Calculated properties

## niobium vanadium sulfide NbVS6 (space group No. 2)
r²SCAN+D3(BJ) results
remark: doubtful: it includes the strain energy of another functional's geometry
mixing energy relative to NbS3 and VS3 in the P-1 structure: -3.000 meV/atom